DFT results

Crystal	Space group	Case	Theory	Surface energy [J/m²]
BaCuSeF	P4/nmm	(112) surface	r2SCAN+rVV10	0.66